{"formula": "V₃Nb intermetallic", "sg": "P4/mmm, tetragonal", "case": "with the lattice vectors of V₃W", "xc": "r2SCAN meta-GGA", "basal-plane resistivity scaling figure of merit (ρ0λ) [10⁻¹⁶ Ω m²]": 4.067, "ρ0λ along c [10⁻¹⁶ Ω m²]": 3.622}
{"formula": "CuGeSbTe", "sg": "R3m, rhombohedral", "case": "[0001]–[112̄0] shear strain: +3.6%", "xc": "r2SCAN meta-GGA", "DOS near EF (about ±0.2 eV) [states/eV per atom]": 0.180, "average electron speed at the Fermi level [10⁵ m/s]": 4.910, "strain energy Es [meV atom⁻¹]": 2.692, "shear stress τ [GPa]": 0.875}
{"formula": "BaZrF6", "sg": "Cmme", "xc": "N12-SX", "calculated energy gap [eV]": 9.05}
{"formula": "ScIn3Ga2N6", "sg": "P3m1", "xc": "MACE-MPA-0+D3(BJ) (machine-learned potential)", "Hill shear modulus [GPa]": 50.68, "aggregate Young's modulus Y (VRH) [GPa]": 134.2, "single-crystal elastic constant C11 [GPa]": 201.7, "single-crystal elastic constant C12 [GPa]": 92.46, "single-crystal elastic constant C13 [GPa]": 80.77, "single-crystal elastic constant C33 [GPa]": 235.8}
{"formula": "Pb₃ZnSe₃Te", "sg": "R3m, rhombohedral", "case": "with the lattice vectors of Pb₃CdSe₃Te", "xc": "DFT (PBEsol)", "remark": "doubtful: the cell's symmetry or starting geometry may have kept it from a lower structure", "lowest q = 0 optical phonon frequency ν_opt (minus sign if imaginary) [cm⁻¹]": -37.63}
{"formula": "XA-type Fe₂CoSi", "xc": "PET-OMat-S (machine-learned potential)", "lowest q = 0 optical phonon frequency ν_opt (minus sign if imaginary) [cm⁻¹]": 256.2}
{"formula": "Li₃TaSSe₃", "sg": "R3m, rhombohedral", "xc": "DFT (PBEsol)", "B0 [GPa]": 10}
{"formula": "Ga₃Al₃TeSe₂S₃", "sg": "P31m, trigonal", "case": "ε_biax = +1% in the (0001) plane", "xc": "DSH+SOC", "calculated min. direct gap [eV]": 2.554}